DFT results

Compound, Symmetry, System, Theory, Remark, Result
gaseous GaHMe2, -, name: hydridodimethylgallium, ωB97X-D3(BJ), -, distance from central Ga to ligand H 1.576 Å; distance from central Ga to ligand C 1.970 Å; angle subtended at Ga by two C atoms 120 °; min ∠C-Ga-H 119 °; largest ∠C–Ga–H 121 °
aqueous-phase deprotonation [Zr(OH)₂(H₂O)₆]²⁺ → [Zr(OH)₃(H₂O)₃]⁺ + H⁺ + 2 H₂O, -, -, ωB97M-V/SMD//B3LYP-D4 with no outer waters and a literature proton hydration energy, this method missed its lab check; the method's mean absolute error on like measurements is 4.1 log units, ionisation constant pKa at 25 °C -5.2; Δ_rG° at 25 °C -29.8 kJ/mol
"CoSi₂(111) (bare, Si-Co-Si termination)", -, "surface Co atom (bonded to 7 Si, and to Cl of the adsorbate; 0.5 Å below the adsorbate-free surface's top heavy atom; one of 2 alike) beside reacted Cl2 (split into 2 × Cl (on Co and Si)), coverage 0.91 × 10¹⁴ cm⁻²", r2SCAN ΔSCF on r2SCAN+rVV10 geometries, "its lab check passed, but had no case like this; other products may be lower", Co 2p3/2 CLS relative to the substrate component -0.31 eV; ΔBE_initial(Co 2p3/2) vs. substrate peak -0.12 eV; final-state relaxation term in BE(Co 2p3/2) − BE(substrate Co 2p3/2) -0.19 eV
AuIn₂, No. 225, -, hybrid DFT (HSE06), not checked against measurements, "S_F, summed over both spins 27.9 Å⁻²; ⟨v_F⟩ 14.2 ×10⁵ m/s; Fermi-level DOS per atom 0.303 states/(eV atom)"
Al(N(CH3)2)Cp adsorbed on Al/Sc-terminated Al3Sc(111), -, -, RPBE//rev-vdW-DF2, the same calculation in rev-vdW-DF2 missed its lab check, "ΔE_form (ref. Al(s), CH₄(g), NH₃(g), H₂(g)) 8.26 eV"
amorphous oxide of In and Ga in the atomic ratio 1:2, -, "O atom (bonded to 1 In and 2 Ga; to 2 In and 2 Ga without the defect; 1.80 Å from the defect) at an O vacancy (charge +2; the missing O was bonded to 1 In and 2 Ga; nearest metals Ga at 2.1 Å, In at 2.1 Å, Ga at 2.2 Å, Ga at 2.6 Å and Ga at 3.4 Å)", LAK on r2SCAN geometries, such values missed their lab check; a learned potential made the glass; includes a lasting rearrangement of the glass, ¹⁷O C_Q 4.32 MHz
interstitially incorporated B in amorphous Ta₂N, -, "initially placed in the largest voids and relaxed, averaged over sites", DFT (r2SCAN), a learned potential made the glass, "Q_B(B) at the TS of the lowest-E_a hop -0.83 e; atomic volume of B from Bader analysis, saddle point of the easiest hop 11.1 Å3; B magmom at the transition state of the easiest hop 0.0 Bohr magnetons; shortest interatomic distance to B at the saddle point of the minimum-barrier jump 1.94 Å"
interstitial N at the coincidence interface of Al-terminated θ-CuAl2(001) with Ti(0001), -, "1.08 nm² of interface per solute atom, supercell with 3:15 surface cells, rotation angle 15°, in-plane strains in Ti of 0.1% and -3.6%", RPBE, "the same calculation in r2SCAN missed its lab check; an idealized interface, with no sites tried inside the Ti; the partner has distorted; the interface was relaxed in a higher electronic state; the conductor would break within itself first", "ΔW_sep per solute atom (Rice-Wang), solute on the CuAl₂ fracture surface, negative for embrittlement 1.61 eV"
Mo(PF₃)₄* on tetragonal MoSi₂(110) (Mo/Si termination), -, -, rev-vdW-DF2, -, shortest Mo–Si bond length between adsorbate and surface 2.55 Å; nearest-neighbour distance from adsorbate Mo to surface Mo 3.16 Å; shortest F–Mo bond length between adsorbate and surface 2.53 Å; length of the longest Mo-P bond within the adsorbed species 2.35 Å; length of the longest F-P bond within the adsorbed species 1.65 Å
bare NiAl(110), -, "surface Ni atom (bonded to 6 Al and 3 Ni, and to N of the adsorbate; level with the adsorbate-free surface's top heavy atom) beside reacted N2O (split into N2 (on Ni) and O (on Al and Ni)), coverage 1.08 per nm²", r2SCAN ΔSCF on r2SCAN+rVV10 geometries, "its lab check passed, but had no case like this; other products may be lower", "Ni 2p3/2 BE (vs. E_F, one-point calibration to experiment) 852.99 eV; Ni 2p3/2 CLS relative to the substrate component 0.12 eV; ΔBE_initial(Ni 2p3/2) vs. substrate peak 0.21 eV; final-state relaxation term in BE(Ni 2p3/2) − BE(substrate Ni 2p3/2) -0.09 eV"
"C-substituted InP (F-43m, 3.7% C occupancy on the In site, 7.3×10²⁰ cm⁻³)", -, "periodically repeated neutral dopants, r2SCAN+rVV10 lattice constants of the pristine host, site symmetry 3m", DFT (r2SCAN), "not checked against measurements; another form is close in energy, and other methods may prefer it", mean C nearest-neighbour bond length 2.196 Å; minimum nearest-neighbor bond length d_min of C 1.869 Å; maximum nearest-neighbor (NN) distance d_max of C 3.175 Å; displacement of the C atom from its ideal lattice site 0.71 Å; net magnetisation per impurity atom 1 Bohr magnetons; mean bond distance between the atom to be replaced and its first neighbours in the perfect host crystal 2.549 Å
vacant O site near the boundary between non-crystalline HfO₂ and non-crystalline SiO₂, -, "2.7 Å into the amorphous HfO2 from interface 1, total charge +1, reaction: H in the O vacancy → the vacancy + H on a nearby anion", DFT (r2SCAN), one path at one site in one model; not checked against measurements, "forward barrier height 3.21 eV; back-reaction barrier, E_b,rev 0.30 eV; reaction energy, ΔE 2.91 eV"
clean Si(001)-2×1, -, "reaction AsH3(g) → AsH2* + H* (dissociative adsorption) at the two atoms of one dimer (bare Ge and bare Ge), 2.36 nm² cell", transition-state theory on RPBE//r2SCAN+rVV10, r2SCAN+rVV10 missed its lab check on barriers, "log10(rate/s⁻¹) per free site from the gas at 1 Torr, 400 °C -1.3; log10(rate/s⁻¹) per free site from the gas at 1 Torr, 600 °C -0.4; log10(rate/s⁻¹) per free site from the gas at 1 Torr, 800 °C 0.2; log10(rate/s⁻¹) per free site from the gas at 1 Torr, 1000 °C 0.7"
CsCl-type RuSi(110) slab with Ru/Si termination and a CN adsorbate layer, -, in-plane cell area 0.97 nm², rev-vdW-DF2, -, work function of the adsorbate-covered surface at 1.0 per nm² 5.67 eV; Bader net charge per adsorbed species (mean) at 1.0/nm² -0.61 e; work function of the adsorbate-covered surface at 3.1 per nm² 6.58 eV; Bader net charge per adsorbed species (mean) at 3.1/nm² -0.57 e; work function of the adsorbate-covered surface at 4.1 per nm² 6.93 eV; Bader net charge per adsorbed species (mean) at 4.1/nm² -0.56 e
amorphous InGaZnO4 (cooled at 270 K/ps), -, "O atom (neighbours Ga at 1.83 Å (which has 4 O), Ga at 1.93 Å (5 O), Zn at 1.95 Å (4 O)), defect-free, quenched sample 4", HSE06 ΔSCF on r2SCAN geometries, not checked against measurements; a learned potential made the glass, O 1s core-level binding energy shift relative to the O average in the defect-free film 0.49 eV
amorphous SiBCN with 8% H (modelled as Si28B24N54C8H10), -, "reaction Si-C + H2O → Si-OH + H-C of one molecule with one Si-C bond, at one 1.82 Å bond picked for a low transition state, with the attacked Si bonded to 3 N and 1 C, and the leaving C to 1 B and 2 Si at angles of 106° and 133° to the bond", PBE0-D3(BJ) on r2SCAN+rVV10 geometries, "barely checked against measurements; the glass is a bond-switching model; other bonds change too; this glass's gap and easiest reactions may be those of defects; probably about 0.2 eV too low, to judge by coupled cluster on molecules; the attacked bond doesn't fully break", E_a (from the molecule's lowest state next to the bond) 0.86 eV